DFT results

| Compound | Space group | Case | Functional | Remark | Result |
|---|---|---|---|---|---|
| monoclinic SnGe13 | No. 8 | ε_biax = -1% in the (010) plane | GFN1-xTB (tight binding) | - | volume 25 Å³/atom |
| hexagonal CoZn | No. 187 | ε_biax = +0.75% in the (0001) plane | DFT (PBEsol) | - | mean density of states in a window of roughly ±0.2 eV centred on EF 1.145 states/eV per atom; mean carrier speed at the Fermi energy 2.547 10⁵ m/s; spin polarization near the Fermi level -61.82 %; maximum local spin moment 1.306 Bohr magnetons; energy relative to the unstrained structure 0.994 meV per atom; average of the two in-plane principal stresses (tension taken as positive) 2.275 GPa |
| tetragonal ZrHfO4 | No. 123 | using the ZrTiO4 cell parameters | DFT-LDA | - | average electron effective mass 0.73 m_0 |
| monoclinic H4MnO2Br2 | No. 12 | uniaxially strained by +1% along [010] | DFT (r2SCAN) | not the ground state; doubtful | hole eff. mass (directional harmonic avg.) 1.625 m_0 |